We ran r2SCAN+D3(BJ) on VNbS<sub>6</sub> [#2] (remark: doubtful: it includes the strain energy of another functional's geometry) and found that its alloy formation enthalpy from the P-1 parent compounds NbS<sub>3</sub> and VS<sub>3</sub> is -3.000 meV per atom.